Simulation summary

## amorphous Ga-Zn-O with Ga:Zn = 2:1, Zn atom (bonded to 4 O at 1.90 to 2.16 Å), defect-free, melt-quenched sample 7
r2SCAN with semicore states results
remark: such values missed their lab check; a learned potential made the glass
⁶⁷Zn NMR quadrupolar coupling parameter C_Q: 28.4 MHz

## amorphous Ga-Zn-O with Ga:Zn = 1:5, Zn atom (bonded to 3 O; to 4 O without the defect; 2.98 Å from the defect) at interstitial H (charge -1; as a hydroxyl; nearest metals Zn at 2.4 Å, Zn at 2.4 Å, Zn at 2.5 Å, Ga at 2.6 Å and Zn at 2.8 Å)
HSE06 on r2SCAN geometries results
remark: such values missed their lab check; a learned potential made the glass; metals trap two of the electrons, and in HSE06 such forms are almost never as stable as charge +1
⁶⁷Zn NMR quadrupolar coupling parameter C_Q: -21.3 MHz

## amorphous In-Zn-O with In:Zn = 1:1, Zn atom (bonded to 4 O; 2.97 Å from the defect) at an O vacancy with one H 4.6 Å away (charge -1; as H on metal; the missing O was bonded to 3 In and 1 Zn; the metals nearest to the vacant site are In at 1.7 Å, In at 2.3 Å, In at 2.5 Å, In at 2.5 Å and Zn at 3.5 Å)
HSE06 on r2SCAN geometries results
remark: such values missed their lab check; a learned potential made the glass; it may ionize in a larger cell; metals trap two of the electrons, and in HSE06 such forms are almost never as stable as charge +1; the sign means little, as η is near 1
⁶⁷Zn NMR quadrupolar coupling parameter C_Q: -15.9 MHz

## amorphous In-Zn-O with In:Zn = 2:1, Zn atom (bonded to 4 O; 2.94 Å from the defect) at an O vacancy with one H 3.8 Å away (charge -1; as H on metal; the missing O was bonded to 3 In and 1 Zn; the metals nearest to the vacant site are Zn at 1.8 Å, In at 1.8 Å, In at 2.2 Å, Zn at 2.9 Å and In at 3.2 Å)
DFT (r2SCAN) results
remark: such values missed their lab check; a learned potential made the glass; it may ionize in a larger cell; metals trap two of the electrons, and in HSE06 such forms are almost never as stable as charge +1
⁶⁷Zn NMR quadrupolar coupling parameter C_Q: 21.8 MHz
EFG asymmetry parameter η: 0.76